## Ti6TaSiC4 [P-6m2, hexagonal], point defect Sc_Ta, 1 of 4 replaced
r²SCAN+SOC results
mean density of states in a window of roughly ±0.4 eV centred on EF: 0.425 states/eV per atom

## Sr3TiFe2O9 [P-3m1], Ni substituting for Fe, 1 in 6
r2SCAN results
mean density of states in a window of roughly ±0.4 eV centred on EF: 0.104 states/eV per atom
total spin moment per cell: 20 μB
maximum spin magnetic moment on a single atom: 3.207 μB

## Mg2Ru2Sn(100) [P4/mbm, tetragonal], 9.9-Å-thick slab
r²SCAN+SOC results
remark: doubtful: it includes the strain energy of another functional's geometry
surface energy σ: 1.6 J/m²

## BaNiZnAs2(100) [I-4m2, tetragonal], 6.1-Å-thick slab
vdW-DF results
remark: doubtful: it includes the strain energy of another functional's geometry
surface energy σ: 0.8 J/m²

## RhCuSe4(100) [P2/m, monoclinic], 19.2-Å-thick slab
r2SCAN results
E_vac − EF: 6.0 eV

## BaSrMg2In6 [C222, orthorhombic]
BLYP results
ΔHf: -0.4 eV per atom

## Sc6Zn5Sn [Cmmm, orthorhombic]
PBEsol results
mean density of states in a window of roughly ±0.4 eV centred on EF: 0.745 states/eV per atom
Hill-averaged shear modulus GH: 41.44 GPa
Hill-averaged Young's modulus: 106.5 GPa
Voigt-Reuss-Hill Poisson ratio ν_VRH: 0.285
aggregate compressional wave velocity VP: 5.088 km s⁻¹
polycrystalline shear wave velocity: 2.791 km s⁻¹

## Sc2SbBi(100) [Pbcm, orthorhombic], 8.3-Å-thick slab
rev-vdW-DF2 results
remark: doubtful: it includes the strain energy of another functional's geometry
surface energy σ: 1.0 J/m²